DFT results

Task: estimate the optB88-vdW on rev-vdW-DF2 geometries result for an ordered monolayer of the carboxylic acid C8H8O2 (R-COOH → RCOO* + ½ H2, R = benzyl) on bare W(110) substrate (4.04 molecules per square nanometre, with 2 in the computational cell) (remark: not checked against measurements; noisy by about 0.05 eV).
Answer: surface work function prior to functionalisation 5.06 eV

Q: What does r2SCAN + Landauer transport give for the symmetric tilt grain boundary (1 1 12)[11̄0] of C11b-type WSi₂ (remark: this method missed its lab check on pure metals' clean boundaries; sensitive to the cell, as the crystal has few channels; may not be converged)?
A: The RA is 13.1 fΩ m², the mean electron reflectivity is 65.7 % and the conductance per area from the Landauer formula is 0.05029 ×10¹⁵ S/m².

Task: estimate the rev-vdW-DF2 result for N* on Rh(111) precovered with 1.3 hfac/nm² (1.57 nm² cell, hfac: hexafluoroacetylacetonate) (remark: this method missed its lab check on clean surfaces; the clean surface's cell may differ in width).
Answer: ΔE_ads relative to the clean surface (positive = weaker adsorption) 0.04 eV

Task: estimate the harmonic transition-state theory on optB88-vdW//rev-vdW-DF2 result for the reaction Al(CH3CH(CH2)CH3)(acac)* → Al(CH3CH(CH2)CH3)* + acac* on Al/Cu-terminated η2-CuAl(001) (axes b < c < a) (acac: acetylacetonate) (remark: the same calculation in rev-vdW-DF2 missed its lab check on barriers).
Answer: log₁₀ of the forward rate constant kf (s⁻¹) at 200 °C -4.0, log₁₀ of the forward rate constant kf (s⁻¹) at 300 °C -0.7, log₁₀ of the forward rate constant kf (s⁻¹) at 400 °C 1.7 and log10 of the reverse rate coefficient in s⁻¹ per surface site at 300 °C, for unit coverages of the reacting species 8.1

Task: estimate the ωB97M-V/SMD//B3LYP-D4 result for the third transition state in the aqueous cleavage of the Si-P bond of Si(OH)3-PH2 (a cluster model of phosphorus-doped silicon) by F⁻ (3 further explicit waters, etchant at 1 mol/L, associative path; at this point: H transfer).
Answer: intrinsic atomic orbital partial charge on the central silicon atom 1.96 e and leaving-phosphorus IAO charge -0.48 e

Task: estimate the r2SCAN+rVV10 result for the parallel AbC AbbA stacking of a GaSe-prototype AlSe layer on a HfSe₂ layer (stacking written from the bottom layer up, anion sites capitalized, lattice mismatch fully accommodated by strain) (remark: not checked against measurements).
Answer: interlayer spacing d (between the facing atomic planes) 3.230 Å, electrostatic potential of the top vacuum region relative to the bottom one 90.5 mV, interlayer shear frequency ωS in the rigid-layer model 14.7 1/cm, ω_LBM (rigid layers) 27.7 1/cm and 2D electron density lost by the bottom layer to the top layer -1.88 ×10¹² cm⁻²

Q: What does DFT-r2SCAN give for the S–F complex (S_O–F_O) in alpha-quartz SiO₂ (ground-state configuration in each charge state) (remark: not checked against measurements)?
A: The V_rel (q = -1, EF = VBM) is 19.8 Å³, the relaxation volume at charge -1, Fermi level at the bottom of the conduction band is 4.9 Å³, the biaxial strain coefficient of the formation energy ((001) plane, tensile strain positive) in charge state -1, Fermi energy at the valence-band maximum is -102 meV/%, the lowest slope of formation energy vs. tensile strain among defect orientations, uniaxial stress along [100], charge -1, Fermi level at the valence band maximum is -61 meV/% and the upper limit over orientations of the formation energy vs. tensile strain slope, uniaxial stress along [100], charge -1, Fermi energy at the valence band edge is -26 meV/%.

Task: estimate the harmonic transition-state theory on optB88-vdW//rev-vdW-DF2 result for the conversion of TiI₄* + Si* to TiI₃* + SiI* over Ti₅Si₃(0001) with a mixed Si–Ti termination (remark: the same calculation in rev-vdW-DF2 missed its lab check on barriers; the program warned about an electronic state; only an estimate, as no saddle converged).
Answer: log10 of the site-normalized forward rate constant in s⁻¹ at unit coverages, 200 °C 7.2, log10 of the site-normalized forward rate constant in s⁻¹ at unit coverages, 300 °C 8.1, log10 of the site-normalized forward rate constant in s⁻¹ at unit coverages, 400 °C 8.7 and log10 of the reverse rate coefficient in s⁻¹ per surface site at 300 °C, for unit coverages of the reacting species 0.7

Task: estimate the DFT-HSE06 result for Cd on Ga's site next to Zn on Ga's site in wurtzite GaN in P63mc (in its lowest form at each charge) (remark: the pair may not be bound; its two charges lie on unlike sites or axes; not checked against measurements).
Answer: ε(2-/1-) − Ev 1.29 eV, d(ET − EV)/dp, -1/-2 level 6 meV/GPa and pressure dependence of the (-1/-2) level depth below EC, d(EC − ET)/dP 32 meV/GPa

Q: What does DD-PBE0 on HSE06 geometries give for C on N's site next to Hf on Al's site in wurtzite AlN in P63mc (charge -1, spin 1/2, about Cs symmetry, nucleus: Al with 4 N at 1.85 to 1.90 Å, 5.32 Å from the atom with the most spin, mean of 2 alike)?
A: The Voronoi spin population of the atom is 0.007 electrons.

Q: What does HISS give for interstitial Zr in monoclinic ZrO2 in P21/c (net spin 1 μB at charge +1 and 0 μB at charge 0) (remark: this method missed its lab check)?
A: The ε(0/1+) − Ev is 5.39 eV and the Ec − ε(0/1+) is 0.75 eV.

Q: What does LAK with a full core hole on r2SCAN geometries give for an O atom (neighbours Ga at 1.84 Å (which has 4 O), In at 2.16 Å (4 O), In at 2.19 Å (6 O), In at 2.44 Å (6 O); 2.66 Å from the defect) at an O vacancy (charge +2; the missing O was bonded to 2 In, 1 Ga and 1 Zn; nearest metals Zn at 2.3 Å, Ga at 2.3 Å, In at 2.4 Å, In at 2.4 Å and Zn at 3.7 Å) in InGaZnO₄ quenched into the amorphous state at 3 K ps⁻¹ (convolved with a 1 eV broadening function, energies calibrated on the observed peak of ZnO) (remark: such values missed their lab check; a learned potential made the glass)?
A: The leading-edge position of the O K-edge XAS at σ_abs = 0.25 Mb is 531.99 eV, the center of gravity of the O K-edge absorption from 528 to 548 eV is 538.62 eV, the E_peak (O K-edge XAS, peak 1 of 3) is 533.7 eV, the E_peak (O K-edge XAS, 2nd of 3 peaks) is 536.1 eV and the energy of the 3rd of 3 peaks in the O K-edge XAS spectrum is 543.7 eV.

Q: What does r2SCAN with half a core hole give for an O atom (neighbours Ga at 1.83 Å (which has 4 O), Ga at 1.92 Å (4 O), Ga at 1.98 Å (5 O); 1.82 Å from the defect) at an O vacancy (charge +2; the missing O was bonded to 3 Ga; nearest metals Ga at 2.0 Å, Ga at 2.2 Å, Ga at 2.6 Å, Ga at 3.1 Å and Ga at 3.4 Å) in am-Ga₂O₃ (convolved with a 1 eV broadening function, energies calibrated on the observed peak of ZnO) (remark: not checked against measurements; a learned potential made the glass)?
A: The absolute height of the 1st of 3 peaks in the oxygen K-edge absorption spectrum is 1.09 Mb, the σ_abs at O K-edge peak 2 of 3 is 1.03 Mb and the oxygen K-edge X-ray absorption cross section at peak 3 of 3 is 0.50 Mb.

Q: What does r2SCAN ΔSCF on HSE06 geometries give for a Si atom (bonded to 3 O at 1.59 to 1.60 Å and 1 F at 1.61 Å; bonded to the added F; 3.4 Å into the amorphous SiO2 from the interface) at an O vacancy with added 2 F (charge 0; 1.8 Å into the amorphous SiO2 from the interface) in a stack of model 2 of the amorphous SiO₂/amorphous InGaZnO₄ heterostructure (remark: atoms' shifts narrowly missed their lab check; one small model of the interface; the frozen core made Si's shifts 12% too large in test molecules)?
A: The Si 2p binding energy shift relative to the average inside the defect-free amorphous SiO₂ is 0.00 eV.

Q: What does rev-vdW-DF2 give for the surface reaction H₂O* → OH* + H* over Ru(101̄5) at a chd coverage of 1.2 per nm² (1.69 nm² cell, chd: 1,3-cyclohexadiene) (remark: this method missed its lab check on clean surfaces' barriers; any barrier to entering the layer is left out)?
A: The transition-state level on the energy profile, with the gas-phase reactant as zero is -0.07 eV.

Task: estimate the r2SCAN+rVV10//rev-vdW-DF2 result for the reaction Ti(N(CH3)2)2Cl2* → Ti(N(CH3)2)2Cl* + Cl* on Al-terminated Al3Ti(110) precovered with 2.9 N(CH3)2 per nm² (slab area 1.4 × 10⁻¹⁴ cm² per cell) (remark: the same calculation in rev-vdW-DF2 missed its lab check on clean surfaces' barriers; the layer rearranges into a higher form than its reference, and a lower one may exist; the barrier may be too high, as the path starts above the reactants' lowest state; may include the slab's own magnetism; the program warned about an electronic state).
Answer: ETS − EIS, with the adsorbed reactant as initial state 0.54 eV

Task: estimate the LAK on r2SCAN geometries result for a Ga atom (bonded to 4 O at 1.79 to 1.92 Å) in amorphous In-Ga-O with In:Ga = 1:2 (quenched sample no. 7, free of defects) (remark: such values missed their lab check; a learned potential made the glass).
Answer: ⁷¹Ga C_Q 30.2 MHz

Q: What does PBEsol on r2SCAN+rVV10 geometries give for the short-circuited HfN(111)/Pca2_1-HfO₂(001)/HfN(111) heterostructure with each electrode terminated by its N plane (thickness: 8 cation planes, electrodes: HfN (B1) strained to the film, model: abrupt single-domain, P reference: cubic fluorite) (remark: not checked against measurements; the electrode is strained by up to 5.8%; an electrode reconstructed)?
A: The out-of-plane internal field E_int in the film (positive if parallel to the polarization) is 1.8 MV/cm.

Task: estimate the transition-state theory with Eckart tunneling on PW6B95-D3(BJ)//ωB97X-D3(BJ) result for the gas-phase oxygen transfer Rh(Me-amd)(CO)2 + N2O → RhO(Me-amd)(CO)2 + N2 (Me-amd: N,N'-dimethylacetamidinate) (remark: the same calculation in ωB97M-V missed its lab check on rates; part of the path wasn't followed, so the barrier may be higher; a far lower saddle may exist).
Answer: base-10 logarithm of the limiting high-pressure rate constant k∞ in cm³ molecule⁻¹ s⁻¹ at 100 °C -38.5, base-10 logarithm of the limiting high-pressure rate constant k∞ in cm³ molecule⁻¹ s⁻¹ at 200 °C -33.1, base-10 logarithm of the limiting high-pressure rate constant k∞ in cm³ molecule⁻¹ s⁻¹ at 300 °C -29.5 and base-10 logarithm of the limiting high-pressure rate constant k∞ in cm³ molecule⁻¹ s⁻¹ at 400 °C -27.0

Task: estimate the rev-vdW-DF2 result for a 3-atom Ru cluster on bare Si(100), with buckled dimers (p(2×2)) (lowest form found, including any reaction with the surface) (remark: the same calculation in r2SCAN+rVV10 missed its lab check; an atom lies within the surface; the lowest form lies wholly beneath the top layer; it reacts with the surface, and a lower structure may well be missing).
Answer: Eb/n relative to isolated adatoms (positive = attractive) -0.74 eV and E/atom above the bulk metal 0.20 eV

Task: estimate the ωB97M-V/SMD//B3LYP-D4 with no outer waters result for the aqueous conversion of [Hg(C3H3O4)(H2O)4]⁺ (distorted trigonal bipyramidal, singlet, ligand bound by 1 carboxyl O, protonated at carboxyl O) to [Hg(C3H3O4)(H2O)3]⁺ (tetrahedral, singlet, ligand bound by 1 carboxyl O, protonated at carboxyl O) (balanced by liquid water; ligand, in any protonation state: malonate) (remark: not checked against measurements).
Answer: Gibbs energy change under standard-state conditions at 25 °C 3.3 kJ/mol

Task: estimate the r2SCAN with semicore states result for an O atom (bonded to 3 In at 2.10 to 2.13 Å) in amorphous In-Zn oxide (In:Zn = 5:1) (defect-free, quenched sample 6) (remark: such values missed their lab check; a learned potential made the glass).
Answer: nuclear quadrupole coupling constant C_Q of ¹⁷O 4.27 MHz

Task: estimate the HISS + transition-state theory with a kT/h prefactor result for V_O defect in the interface region of a-La₂O₃ on a-HfO₂ (2.3 Å into the amorphous HfO2 from interface 1, total charge +1, reaction: H in the O vacancy → the vacancy + H on a nearby anion) (remark: one path at one site in one model; not checked against measurements).
Answer: log10 of the zero-point-energy-corrected forward reaction frequency in Hz (s⁻¹) at 125 °C -33.7 and log10 of the zero-point-energy-corrected forward reaction frequency in Hz (s⁻¹) at 400 °C -14.4

Task: estimate the DFT-r2SCAN result for N diffusion along the Σ9 (114)[11̄0] symmetric tilt grain boundary in bcc Ta (remark: this method missed its lab check).
Answer: segregation energy referenced to the solute's lowest-energy site in bulk Ta (negative values favor segregation) -0.50 eV